r²SCAN predicts that ThGaAl (P6_3/mmc, #194) has a magnetic moment of 0.00 μB/atom.

r²SCAN+rVV10 gives HfZr2Se2S4 (P-3m1, #164) a magnetic moment of 0.00 μB/atom.

r²SCAN gives KNaS (P-43m) a magnetic moment of 0.00 μB/atom.

r²SCAN gives K3Na12I5F10 (P4/mmm) a magnetic moment of 0.00 μB/atom.

GGA-PBE gives BaLaTe2 (P6_3/mmc, #194) a magnetic moment of 0.00 μB/atom.

r²SCAN gives Mn3AlN (Pm-3m, #221) a magnetic moment of 0.00 μB/atom.

r²SCAN predicts that Na4LaPtSi3 (Pmmn, #59) has a magnetic moment of 0.00 μB/atom.

r²SCAN predicts that Mn4SbTe3 (P-43m, #215) has a magnetic moment of 0.00 μB/atom.

HSE gives Sr2MnO3F (P4/nmm, #129) a magnetic moment of 0.00 μB/atom.

r²SCAN predicts that BaLa2O4 (Cmcm, #63) has a magnetic moment of 0.00 μB/atom.

r²SCAN gives TiTaCo4Ge2 (P4/mmm) a magnetic moment of 0.62 μB/atom.

r²SCAN gives ScRu2Si2 (I4/mmm, #139) a magnetic moment of 0.00 μB/atom.

r²SCAN+D4 gives C2N2S2 (C2/c) a magnetic moment of 0.00 μB/atom.

r²SCAN+D4 gives YSc2Te2Br5 (P-1, #2) a magnetic moment of 0.00 μB/atom.

r²SCAN gives KTlCl4 (P21/c) a magnetic moment of 0.00 μB/atom.

GGA-PBE predicts that laurionite-type lead hydroxyiodide has a magnetic moment of 0.00 μB/atom.

GGA-PBEsol gives PbSc2O4 (Cmcm, #63) a magnetic moment of 0.00 μB/atom.

r²SCAN predicts that Ir2F9 (P1, #1) (remark: the magnetic order is undecided) has a magnetic moment of 0.27 μB/atom.

r²SCAN+U+rVV10 predicts that RaVHO2 (C2/m, #12) has a magnetic moment of 0.00 μB/atom.

r²SCAN predicts that NaCaCd4 (F-43m, #216) has a magnetic moment of 0.00 μB/atom.

r²SCAN+rVV10 predicts that CsInSn2Te6 (P-31m, #162) has a magnetic moment of 0.00 μB/atom.

r²SCAN+U gives CuVF7 (C2/m, #12) a magnetic moment of 0.00 μB/atom.

r²SCAN+rVV10 gives SrC2O2N2 (P21/c) a magnetic moment of 0.00 μB/atom.

r²SCAN predicts that Li3Ni7Zn2B6 (C222) has a magnetic moment of 0.00 μB/atom.

r²SCAN+D4 gives (N2S3)(HSO4) (P-1) a magnetic moment of 0.00 μB/atom.

r²SCAN gives Ruddlesden-Popper Sr3Fe2O6 (I4/mmm) a magnetic moment of 0.00 μB/atom.

r²SCAN gives Ba3Mg4Cu2Ge6 (I4/mmm) a magnetic moment of 0.00 μB/atom.

r²SCAN gives CaY2H4 (R-3m) a magnetic moment of 0.17 μB/atom.

r²SCAN predicts that Ru2HfGe (Fm-3m) has a magnetic moment of 0.00 μB/atom.

GGA-PBE predicts that K2NaSb (P6_3/mmc, #194) has a magnetic moment of 0.00 μB/atom.

HSE gives BaInGeH (P3m1, #156) a magnetic moment of 0.00 μB/atom.

r²SCAN+U+rVV10 predicts that manganese(II) bromide (R-3m, #166) has a magnetic moment of 0.00 μB/atom.